Cs2SnCl2Br2 (I4/mmm, tetragonal) by DFT (LDA) -> calculated E_gap 1.43 eV
Ba3Ti2S7 (I4/mmm, tetragonal) by DFT (r2SCAN) (remark: doubtful: the gap is so narrow that the bands may be crossed or inverted) -> calculated E_gap 0.11 eV